{"formula": "NbSeSBr2", "sg": "C2/m", "xc": "PBE+D3(BJ)", "energy of formation [eV per atom]": -0.96}
{"formula": "BaLaBiCl8", "sg": "C2", "xc": "DFT-PBEsol", "density [g/cm³]": 4.517, "mean distance to the nearest neighbour [Å]": 2.859, "lattice constant a [Å]": 8.594, "lattice constant b [Å]": 12.60, "lattice constant c [Å]": 5.367, "β of the conventional cell [°]": 103.4}
{"formula": "C5Mo2Ta3", "sg": "Immm", "xc": "PW91", "density of states within about 0.4 eV of the Fermi level [states/eV per atom]": 0.460}
{"formula": "As3Nb2P(010) surface", "sg": "Cm", "case": "5.0 Å thin film", "xc": "DFT (r2SCAN)", "surface energy [J/m²]": 1.69}
{"formula": "ReSiTi", "sg": "P31m", "case": "vanadium-on-rhenium substitution, 1 out of 9", "xc": "PET-OMat-S (machine-learned potential)", "substitution energy [eV]": 0.25}
{"formula": "NiPdSi2", "sg": "P2_1", "xc": "PET-OMat-S (machine-learned potential)", "remark": "without LO-TO splitting", "top optical phonon [cm⁻¹]": 328}
{"formula": "AgCu2Pt", "sg": "Pmm2", "xc": "WC", "density of states within about 0.2 eV of the Fermi level [states/eV per atom]": 0.353, "mean Fermi velocity [10⁵ m/s]": 6.926}
{"formula": "TiIrSi2", "sg": "P21/m", "case": "(010) surface, 6.0 Å film", "xc": "DFT-PBE", "density of states within about 0.2 eV of the Fermi level [states/eV per atom]": 0.669}